First-principles data

r2SCAN predicts that Sr₂PtCu in P2₁/m, monoclinic has a permittivity at 633 nm (ε1) of -1.6 and a permittivity at 633 nm (ε2) of 14.
r2SCAN+rVV10 gives cadmium hydroxide chloride in P6₃mc, hexagonal a shear modulus of 18.6 GPa, a Young's modulus of 49.8 GPa, a Poisson ratio of 0.34, a density of 4.65 g/cm³, a hydrostatic bulk modulus of 46.9 GPa and a universal anisotropy index of 0.55.